r²SCAN+D3(BJ) predicts that ordered NbS0.5Se1.5 (No. 156) has a formation enthalpy of -1.05 eV per atom. GGA-PBEsol gives RuRhNi3Al5 (No. 99) a formation enthalpy of -0.76 eV per atom. DFT-LDA predicts that Al5N3As2 (No. 8) (remark: doubtful: it includes the strain energy of another functional's geometry) has a formation enthalpy of -1.05 eV per atom. GGA-PBEsol predicts that In2BP2As (Cm) has a formation enthalpy of -0.02 eV per atom. GGA-PBEsol predicts that CsUAuSe3 (No. 63) has a formation enthalpy of -0.95 eV per atom. HSE gives W2TiSe6 (No. 187) (remark: doubtful: it includes the strain energy of another functional's geometry) a formation enthalpy of -0.78 eV per atom. GGA-PBEsol gives TiCu6Al (Pmm2) a formation enthalpy of -0.13 eV per atom. GGA-PBEsol predicts that ordered IrAl0.5In0.5 (No. 164) has a formation enthalpy of -0.44 eV per atom. SevenNet-l3i5+D3(BJ) (machine-learned potential) gives K2Ag2TiSe4 (No. 21) a formation enthalpy of -0.90 eV per atom. vdW-DF3-opt2 gives Ca2PbI6 (P-31m) a formation enthalpy of -1.64 eV per atom. PET-OMAD-S (machine-learned potential) gives PtSe2 (P63/mmc) (remark: doubtful: it includes the strain energy of another functional's geometry) a formation enthalpy of 0.01 eV per atom. PET-OMat-S (machine-learned potential) gives TaIr (No. 129) a formation enthalpy of -0.38 eV per atom. vdW-DF2 gives C10H6Cl2AgI4N2 (P-1) (remark: doubtful: it includes the strain energy of another functional's geometry) a formation enthalpy of -0.10 eV per atom. r²SCAN+rVV10 gives YAuPb (No. 194) a formation enthalpy of -0.63 eV per atom. WC predicts that Pd2AuIn (No. 123) has a formation enthalpy of -0.45 eV per atom. PET-MAD-S 1.6 (machine-learned potential) predicts that LiTaTe2 (P63/mmc) has a formation enthalpy of -0.67 eV per atom. WC gives Ce2Rh3Al (No. 166) a formation enthalpy of -0.84 eV per atom. GGA-PBEsol gives TiNbN (No. 129) a formation enthalpy of -1.24 eV per atom. GGA-PBEsol gives Mg2Zn3S3Te2 (No. 160) a formation enthalpy of -0.84 eV per atom. r²SCAN gives Zr2WTi2C5 (R-3m) a formation enthalpy of -0.81 eV per atom. rev-vdW-DF2 predicts that AuNCO (R-3) has a formation enthalpy of 0.39 eV per atom. optPBE-vdW gives MgCu2GeTe4 (No. 38) (remark: doubtful: it includes the strain energy of another functional's geometry) a formation enthalpy of -0.23 eV per atom. GGA-PBEsol predicts that Ir2Pt3 (No. 166) has a formation enthalpy of 0.01 eV per atom. DFT-LDA predicts that Rh2CoAl3 (No. 65) (remark: doubtful: it includes the strain energy of another functional's geometry) has a formation enthalpy of -0.95 eV per atom. HSE gives TaAu2Cu (No. 123) (remark: doubtful: it includes the strain energy of another functional's geometry) a formation enthalpy of -0.04 eV per atom. r²SCAN predicts that Pt2Ag (Cmmm) has a formation enthalpy of 0.03 eV per atom. TM gives Mg3Zn2CdSe3Te3 (No. 8) (remark: doubtful: it includes the strain energy of another functional's geometry) a formation enthalpy of -0.76 eV per atom. GGA-PBEsol predicts that Co3CuInBi (No. 156) has a formation enthalpy of 0.29 eV per atom. GGA-PBEsol predicts that RhCu2Al4 (No. 65) has a formation enthalpy of -0.49 eV per atom. MS-B86bl predicts that WV2Ge2Si4 (C2/m) (remark: doubtful: it includes the strain energy of another functional's geometry) has a formation enthalpy of -0.27 eV per atom. GGA-PBEsol predicts that Mg2HgZnS4 (No. 160) has a formation enthalpy of -0.93 eV per atom. r²SCAN gives Zr2TiAg3 (No. 123) a formation enthalpy of 0.03 eV per atom.